Calculated properties

Q: What does HSE06 give for BaGdAgFeO5 (P4mm)?
A: The theoretical least direct gap is 1.45 eV.

Q: What does HSE06 give for Rb2SrUSe4 (P2/m)?
A: The theoretical least direct gap is 2.56 eV.

Task: estimate the HSE06 result for AgFe2Mo3O12 (P-1).
Answer: theoretical least direct gap 1.19 eV

Q: What does HSE06 give for Ba2RhH5 (I4mm)?
A: The theoretical least direct gap is 0.93 eV and the theoretical band gap with spin-orbit coupling is 0.81 eV.